Simulation summary

Q: What does r2SCAN+rVV10 give for Ba3P2O8(0001) covered by rubidium bromide (100)?
A: The work of separation is 0.385 J/m², the shortest distance across is 3.08 Å and the interface dipole is 0.851 eV.

Q: What does r2SCAN+rVV10 give for cesium hexachloroplatinate (110) covered by aluminum arsenide (110)?
A: The work of separation is 0.301 J/m², the shortest distance across is 2.27 Å and the interface dipole is -0.726 eV.

Q: What does r2SCAN+rVV10 give for bismuth diselenide (10-1) covered by Ag2BaSnS4(010)?
A: The work of separation is 0.445 J/m², the shortest distance across is 2.68 Å and the interface dipole is -0.0326 eV.

Task: estimate the r2SCAN+rVV10 result for yttrium fluorosulfide (10-10) covered by antimony trisulfide (101).
Answer: work of separation 0.504 J/m², shortest distance across 2.69 Å and interface dipole 0.164 eV